First-principles data

a short-circuited Pt(111)/Hf₀.₅Zr₀.₅O₂(111)/Pt(111) capacitor with the film in the ferroelectric Pca2_1 phase (6 cation planes thick, ordered alloy, fcc Pt strained to fit the film, abrupt single-domain model, polarization counted from cubic fluorite, with Y in place of all the outermost cations and 1/2 O removed for each outermost cation at its top interface, polarized away from the top interface, planes counted from the interface that the polarization points away from) was studied in r2SCAN+rVV10 (remark: not checked against measurements), where its local cation–anion polar displacement normal to the interface at cation plane 2 equals 0.12 Å, its local cation–anion polar displacement normal to the interface at cation plane 3 equals 0.13 Å, its local cation–anion polar displacement normal to the interface at cation plane 4 equals 0.13 Å, its local cation–anion polar displacement normal to the interface at cation plane 5 equals 0.13 Å and its local cation–anion polar displacement normal to the interface at cation plane 6 equals 0.19 Å.
Within r2SCAN+rVV10, an MFM capacitor at V = 0 (film: Pca21 Hf₀.₅Zr₀.₅O₂ (001), both electrodes: Mo (110)) (8 cation planes thick, ordered alloy, bcc Mo strained to fit the film, abrupt single-domain model, polarization counted from cubic fluorite, with Ta in place of the metal of the electrode's first plane at its top interface, polarized toward the top interface, planes counted from the interface that the polarization points away from) (remark: not checked against measurements) is found to have a local cation–anion polar displacement normal to the interface at cation plane 2 of 0.26 Å, a local cation–anion polar displacement normal to the interface at cation plane 3 of 0.27 Å, a local cation–anion polar displacement normal to the interface at cation plane 4 of 0.27 Å, a local cation–anion polar displacement normal to the interface at cation plane 5 of 0.28 Å, a local cation–anion polar displacement normal to the interface at cation plane 6 of 0.28 Å and a local cation–anion polar displacement normal to the interface at cation plane 7 of 0.28 Å.
a shorted capacitor of polar (Pca21) Hf0.5Zr0.5O2 (001) between N-ended TiN(111) electrodes (10 cation planes thick, ordered alloy, rock-salt TiN strained to fit the film, abrupt single-domain model, polarization counted from cubic fluorite, planes counted from the interface that the polarization points away from) was studied in r2SCAN+rVV10 (remark: not checked against measurements; an electrode reconstructed), where its local cation–anion polar displacement normal to the interface at cation plane 2 equals 0.34 Å, its local cation–anion polar displacement normal to the interface at cation plane 3 equals 0.34 Å, its local cation–anion polar displacement normal to the interface at cation plane 4 equals 0.35 Å, its local cation–anion polar displacement normal to the interface at cation plane 5 equals 0.35 Å, its local cation–anion polar displacement normal to the interface at cation plane 6 equals 0.35 Å and its local cation–anion polar displacement normal to the interface at cation plane 7 equals 0.35 Å.
a shorted capacitor of polar (Pca21) Hf0.5Zr0.5O2 (001) between O-ended RuO2(100) electrodes (10 cation planes thick, ordered alloy, rutile RuO2 strained to fit the film, abrupt single-domain model, polarization counted from cubic fluorite, planes counted from the interface that the polarization points away from) was studied in r2SCAN+rVV10 (remark: not checked against measurements), where its local cation–anion polar displacement normal to the interface at cation plane 2 equals 0.19 Å, its local cation–anion polar displacement normal to the interface at cation plane 3 equals 0.22 Å, its local cation–anion polar displacement normal to the interface at cation plane 4 equals 0.23 Å, its local cation–anion polar displacement normal to the interface at cation plane 5 equals 0.23 Å, its local cation–anion polar displacement normal to the interface at cation plane 6 equals 0.23 Å and its local cation–anion polar displacement normal to the interface at cation plane 7 equals 0.23 Å.